DFT results

When ZnEt2 adsorbed on bare NiSi(010), in the setting Pnma, whose b is the shortest axis (adsorbed as the whole molecule, 0.44 per square nanometre) is calculated with r2SCAN+rVV10 (remark: the thin slab distorts; the surface is metastable, as it has a lower form; at best metastable, as a reacted form is lower in r2SCAN+rVV10), the closest bonding distance of adsorbate Zn to surface Ni is 2.40 Å, the closest bonding distance of adsorbate Zn to surface Si is 2.51 Å, the closest bonding distance of adsorbate C to surface Ni is 2.17 Å, the largest-magnitude change in Zn-C bond length on adsorption (signed) is 0.195 Å and the largest change in carbon-carbon bond length on adsorption is -0.018 Å.